Computed values

Compound; Symmetry; Case; Theory; Result
triclinic InPS3Se; P1, triclinic; ε_[001] = +1.5%, uniaxial; N12; volume 26.0 Å³ per atom
tetragonal AlAuTa2; P4/mmm, tetragonal; -; PBEsol; "resistivity times mean free path, ρλ (mean over directions) 12.38 10⁻¹⁶ Ω m²; resistivity times mean free path, ρλ (in the basal plane) 9.160 10⁻¹⁶ Ω m²; resistivity times mean free path, ρλ (along c) 41.53 10⁻¹⁶ Ω m²; Poisson's ratio (Hill average) 0.319; longitudinal speed of sound in a polycrystal 4.478 km/s; transverse speed of sound in a polycrystal 2.308 km/s"
tetragonal WZn2CaAs4; I-42m, tetragonal; -; MACE-MPA-0 (machine-learned potential); volume 26.3 Å³ per atom
Sc2ZnGeO6; R3; -; rigid-ion Morse (force field); "shear modulus (Hill average) 90.84 GPa; Young's modulus (Hill average) 232.1 GPa; elastic constant C11 336.5 GPa; elastic constant C12 134.0 GPa; elastic constant C13 93.74 GPa; elastic constant C33 268.4 GPa"